Simulation summary

formula & space group & functional & remark & result & expt. \\
\hline
P-3m1 SrMg2As2(0001) on top of Pm-3m LaAlO3(110) & - & r²SCAN+rVV10 & - & W_sep 1.09 J m-2; shortest film–substrate distance 1.96 Å; dipole potential step across the interface 0.0219 eV & - \\
Pm-3m SrHg(100) on top of Pm-3n Mo3Si(100), coincidence cell 2 & - & r²SCAN+rVV10 & - & W_sep 2.29 J m-2; shortest film–substrate distance 2.63 Å; ΔΦ (film relative to the substrate) -0.300 eV & - \\
tetradymite-type Bi2TeSe2 & - & r²SCAN+D4 & - & mass per unit volume 7.48 g/cc; energy above the convex hull of competing phases 41 meV/atom & density = 7.94 g/cm³ (tetradymite structure, from X-ray cell) \\
P3121 GeO2(10-10) on Fdd2 Sr3P4(010) & - & r²SCAN+rVV10 with HSE06 band edges & - & band offset VBM(film) − VBM(substrate) -2.78 eV; band offset CBM(film) − CBM(substrate) 1.15 eV & - \\
orthorhombic Zn(C3H2O2N3)(HCO2) & Pca2_1 & DFT-r2SCAN & - & shear modulus 5 GPa; Young's modulus 14 GPa & - \\
Fm-3m BaO(100) on Fm-3m SnF3(100) & - & r²SCAN+rVV10 with HSE06 band edges & - & band offset VBM(film) − VBM(substrate) 1.24 eV; band offset CBM(film) − CBM(substrate) 0.492 eV & - \\
Pm-3m TbZn(111) on Fddd TiSi2(010) & - & r²SCAN+rVV10 & - & W_sep 3.48 J m-2; shortest film–substrate distance 2.83 Å; ΔΦ (film relative to the substrate) -2.15 eV & - \\
Fddd InOF(101) on top of Imma Zn2SnO4(100) [spinel (110)] & - & r²SCAN+rVV10 & - & W_sep 1.61 J m-2; shortest film–substrate distance 1.98 Å; dipole potential step across the interface 0.581 eV & - \\
P63/mmc ZrNi3(10-10) on P4/nmm AgLaOS(103) & - & r²SCAN+rVV10 & - & shortest film–substrate distance 2.04 Å; dipole potential step across the interface 0.200 eV & - \\
Fd-3m LiGa(110) on top of Pnma LaYO3(001) & - & r²SCAN+rVV10 & this method failed a lab check: work of separation & W_sep 1.50 J m-2 & - \\
Pnma PtSi(100) on top of F-43m BeS(111)A, coincidence cell 2 & - & r²SCAN+rVV10 & - & shortest film–substrate distance 2.17 Å; dipole potential step across the interface 1.10 eV & - \\
P6_3/mmc Zn(0001) on top of Im-3m W(110) & - & r²SCAN+rVV10 & - & W_sep 3.07 J m-2; shortest film–substrate distance 2.63 Å; ΔΦ (film relative to the substrate) -0.687 eV & - \\
Sb3Ta on amorphous HfO2 & - & r²SCAN with HSE06 band edges & a learned potential made the glass; doubtful & φBp 3.32 eV & - \\
Pnma Cr3C(010) on top of P2_1/c Ba3As14(011) & - & r²SCAN+rVV10 & this method failed a lab check: work of separation & W_sep 3.50 J m-2 & - \\
F-43m LiZnN(110) on top of P4_2/mnm SnO2(110) & - & r²SCAN+rVV10 & - & W_sep 1.37 J m-2; shortest film–substrate distance 1.89 Å; dipole potential step across the interface -2.01 eV & - \\
junction between ZnCdSe (Zn content 12.5%) and HgMgS (Hg content 68.75%) on MgS0.3125Se0.6875(001) & - & HSE06 + spin-orbit coupling & - & band offset CBM(second layer) − CBM(first layer) -0.384 eV; band offset VBM(first layer) − VBM(second layer) 0.329 eV; computed band gap of the first layer 1.39 eV; computed band gap of the second layer 1.33 eV & - \\
F-43m ZnTe(110) on top of F-43m InP(110) & - & r²SCAN+rVV10 & - & W_sep 1.29 J m-2; shortest film–substrate distance 2.32 Å; dipole potential step across the interface 0.0196 eV & - \\
MgTiO3(0001)/Rh(001) interface & - & r²SCAN+rVV10 & - & film–substrate separation 1.84 Å & - \\
bilayer Ta2Te3 & - & r²SCAN+rVV10 & - & interlayer normal stiffness 65.0 GPa/nm; shear stiffness 17.2 GPa/nm; interlayer distance between facing atomic planes 2.42 Å & - \\
Pm-3m CsAu(110)/R-3c Ba3W2O9(01-12) heterointerface & - & r²SCAN+rVV10 with HSE06 band edges & - & band offset VBM(film) − VBM(substrate) 3.17 eV; band offset CBM(film) − CBM(substrate) -0.681 eV & - \\
Pn-3m SiC2N4(100)/F-43m YNiBi(110) heterointerface, coincidence cell 3 & - & r²SCAN+rVV10 with HSE06 band edges & - & band offset VBM(film) − VBM(substrate) -2.86 eV; band offset CBM(film) − CBM(substrate) 2.49 eV & - \\
P6_3/m Si3N4(10-10)/R-3m NaLuS2(10-14) heterointerface, coincidence cell 2 & - & r²SCAN+rVV10 with HSE06 band edges & - & band offset VBM(film) − VBM(substrate) -0.982 eV; band offset CBM(film) − CBM(substrate) 1.56 eV & - \\
In7GaP8 & F-43m & DFT-HSE06 & - & smallest HSE06 direct gap between the first and second conduction bands near the band edge (up to 5 eV) 0.65 eV & - \\
I-42m Zr3GeO8(101) on C2/m As2Te3(001) & - & r²SCAN+rVV10 with HSE06 band edges & - & band offset VBM(film) − VBM(substrate) -2.90 eV; band offset CBM(film) − CBM(substrate) 2.15 eV & - \\